Simulation summary

Task: estimate the DFT-r2SCAN result for a neutral Bi vacancy in NaLi2LaBi2 in C2/m (24-atom cell).
Answer: total magnetization of the cell 0.989 μB and maximum local spin moment 0.135 μB

Task: estimate the r2SCAN+D3(BJ) result for YSb4Te7 in P-3m1, #164.
Answer: average DOS within approximately ±0.4 eV of the Fermi level 0.389 states/eV per atom

Q: What does DFT-PBEsol give for a vanadium-on-germanium substitution in half-Heusler TiPtGe (V doping level: 12.5%)?
A: The total magnetization of the cell is 1 μB and the maximum local spin moment is 0.974 μB.

Task: estimate the DFT-PBEsol result for Cs2SeF4Cl2 in I4/m, #87.
Answer: enthalpy of formation -2.0 eV atom⁻¹

Task: estimate the DFT-HSE06 result for a lanthanum-on-barium substitution (La_Ba) (16-fold site) in Ba5Al6 in P-6m2, #187 (substitution level 1/15).
Answer: average DOS within approximately ±0.4 eV of the Fermi level 0.550 states/eV per atom

Task: estimate the DFT-HSE06 result for the (101) surface of Co2Pt3Cu in P4/mmm (5.2 Å film).
Answer: average DOS within approximately ±0.2 eV of the Fermi level 0.387 states/eV per atom, near-EF spin polarization -2.10 % and maximum local spin moment 2.446 μB

Task: estimate the evGW0@r2SCAN result for an indium-on-boron substitution (In_B) in c-boron nitride (substitution level 1/27).
Answer: calculated widest band gap in the vicinity of the Fermi level 5.551 eV and calculated energy gap between occupied and unoccupied states 5.551 eV
As measured, undoped BN (zincblende, F-43m) has a band gap of 6.4 eV (300 K).

Q: What does DFT-PBEsol give for a cobalt-on-iridium substitution (Co_Ir) in MnIrPtGa in I-4m2, #119 (substitution level 1/8)?
A: The average DOS within approximately ±0.4 eV of the Fermi level is 0.359 states/eV per atom, the total magnetization of the cell is 0.000 μB and the maximum local spin moment is 3.451 μB.

Q: What does SevenNet-0 (machine-learned potential) give for Hf2Ni2Ga in P4/mbm, #127?
A: The cell volume per atom is 16 A^3/atom.

Task: estimate the PET-OMat-S (machine-learned potential) result for a phosphorus-on-selenium substitution (P_Se) (site 2 of 4) in ordered In0.625Ga0.375Te0.5Se0.5 in P3m1, #156 (substitution level 1/12) (remark: doubtful: it includes the strain energy of another functional's geometry).
Answer: substitution energy 1.3 eV

Task: estimate the DFT-HSE06 result for a thin film exposing the (010) face of Ca2VO4 (with a thickness of about 14 Å, orientation given in the ordered crystal's own axes).
Answer: VBM depth below vacuum 4.4 eV

Task: estimate the DFT-HSE06 result for the W3RuIr2 (101) surface in P4/mmm, #123 (8.0 Å slab) (remark: doubtful: it includes the strain energy of another functional's geometry).
Answer: surface energy γ 3.6 J/m²

Q: What does PET-OMat-S (machine-learned potential) give for Mn2RuAl5 in Imm2, #44?
A: The cell volume per atom is 14 A^3/atom.

Task: estimate the DFT-r2SCAN result for the ordered Mg0.2Cd0.8Se0.4Te0.6 (11-20) surface in R3m, #160 (4.5 Å slab).
Answer: VBM depth below vacuum 5.9 eV

Q: What does DFT-PBEsol give for the TaPd5Zn4 (110) surface in P4/mmm, #123 (8.0 Å slab)?
A: The WF is 4.6 eV.

Task: estimate the vdW-DF2 result for the Ti6WAl5 (010) surface in Cmmm, #65 (18.5 Å slab).
Answer: average DOS within approximately ±0.2 eV of the Fermi level 1.027 states/eV per atom

Q: What does MACE-MPA-0 (machine-learned potential) give for Hf3AuCu2Zn3 in P-62m, #189 (remark: doubtful: it relaxed to a cell whose proportions differ from the given one's by over 8%)?
A: The lowest q = 0 optical phonon frequency ν_opt (minus sign if imaginary) is 70.66 1/cm.

Q: What does DFT-PBEsol give for HfCuZn in P-6m2, #187?
A: The average DOS within approximately ±0.2 eV of the Fermi level is 0.668 states/eV per atom and the avg. Fermi velocity vF is 4.622 10⁵ m/s.

Q: What does DFT-HSE06 give for a manganese-on-ruthenium substitution (Mn_Ru) in Ti3Ru2Fe in P4/mmm, #123 (Mn doping level: 12.5%) (remark: doubtful: the average over energy may be far from the value at the Fermi level itself, and can even change the other way)?
A: The average DOS within approximately ±0.4 eV of the Fermi level is 0.157 states/eV per atom.

Task: estimate the DFT-PBEsol result for the (010) surface of Ti3V2C5 in C2/m (8.4 Å film).
Answer: WF 4.3 eV

Task: estimate the DFT-PBEsol result for FeCo2Pd2Pt in Cm, #8 (remark: doubtful: the cell and its end members may not have kept one structure).
Answer: enthalpy of mixing ΔH_mix from the P3m1 end members FeCo2Pd3 and FeCo2Pt3 -10.18 meV per atom

Task: estimate the MACE-MPA-0 (machine-learned potential) result for ScTiGe4 in Amm2.
Answer: incompressibility 88 GPa

Task: estimate the DFT-HSE06 result for the (010) surface of ZrPd2Si2 in Cmc21 (11.2 Å film).
Answer: WF 4.2 eV

Q: What does SevenNet-0 (machine-learned potential) give for ZrCu2Si2 in I4/mmm, #139?
A: The enthalpy of formation is -0.5 eV atom⁻¹.

Task: estimate the RPA@r2SCAN result for ordered Ta0.25Nb0.75Ru in I4/mmm, #139.
Answer: enthalpy of formation -0.3 eV atom⁻¹

Task: estimate the DFT-r2SCAN result for the (11-20) surface of Zn5Se3Te2 in R3m (6.2 Å film).
Answer: calculated minimum direct energy gap 2.306 eV

Task: estimate the DFT-PBEsol result for Y4LuP5 in I4/m, #87.
Answer: enthalpy of formation -1.7 eV atom⁻¹

Task: estimate the DFT-PBEsol result for CoNi5Cu10 in Cmmm, #65.
Answer: average DOS within approximately ±0.4 eV of the Fermi level 1.007 states/eV per atom, near-EF spin polarization -31.78 %, maximum local spin moment 1.521 μB and enthalpy of mixing ΔH_mix from the Fmmm end members Ni3Cu5 and Co3Cu5 10.15 meV per atom

Q: What does PET-OMat-S (machine-learned potential) give for a silver-on-platinum substitution (Ag_Pt) (next to 4 Au and 8 Pt) in Pt6AuIn in P4/mmm, #123 (substitution level 1/24)?
A: The substitution energy is 0.1 eV.

Q: What does DFT-r2SCAN give for Zr2B in R3m, #160?
A: The unit-cell parameter a is 3.209 Å, the cell length c is 34.50 Å, the density is 6.258 g/cm3, the mean NN distance is 2.506 Å and the minimum interatomic distance is 1.853 Å.

Q: What does DFT-HSE06 give for the (010) facet of scandium aluminate (ScAlO3) in P21/m, #11 (6.5 Å slab)?
A: The VBM depth below vacuum is 6.4 eV.

Q: What does DFT-r2SCAN give for the Ca3Ir2Zn3 (001) surface in Cmcm, #63 (14.8 Å slab)?
A: The WF is 3.8 eV.